Simulation summary

Crystal; Space group; Case; Theory; Transverse elastic wave velocity in the polycrystal [km/s]; Debye temperature ΘD from the average sound velocity [K]
MgSn2Se3; C2/m; C2/m configuration; MACE-MPA-0 (machine-learned potential); 1.970; 222.2
Ti2NbMo5; P4_2/mmc; -; PET-OMAD-S (machine-learned potential); 2.272; 306.6
ordered ScTe0.5Se0.5; P1; -; SevenNet-l3i5 (machine-learned potential); 2.446; 285.5
W2VO6; P4_2/mnm; -; r2SCAN; 3.807; 572.6